First-principles data

Crystal & Symmetry & Case & Method & Result & lab value \\
\hline
CsCl-type ScRu & - & +1.5% biaxial strain in the (001) plane & DFT (r2SCAN) & softest optical mode frequency at q = 0 (negative if unstable) 208.4 cm⁻¹ & - \\
bcc iron & - & - & DFT-PBEsol & ρ 8.554 g/cm^3; mean distance to the closest neighbouring atom 2.415 angstrom; cell parameter a 2.788 angstrom; average nearest-neighbor distance at the 8-coordinate Fe site 2.415 angstrom & density 7.874 g/cm³ (bcc, 293 K), a = 2.866 Å (bcc, bulk) \\
Bi2O2Se & I4/mmm & - & DFT-PBEsol & VRH shear modulus G 34.44 GPa; isotropic Young's modulus in the Voigt–Reuss–Hill (VRH) scheme 91.35 GPa; C$_{11}$ 164.9 GPa; C$_{12}$ 78.51 GPa; C$_{13}$ 47.79 GPa & Young's modulus 59.9 GPa \\
InGa$_{3}$AlP$_{5}$ & R3m & +2.25% biaxial strain in the (0001) plane, other dimensions held & DFT-PBEsol & softest optical mode frequency at q = 0 (negative if unstable) 48.07 cm⁻¹ & - \\